Computed values

Formula  Symmetry  Case  Functional  Volume [Å³/atom]
ordered Li2TiSi0.5Ge0.5O5  P-4m2  (001)-plane biaxial strain: +2.4%  GGA-PBEsol  10.5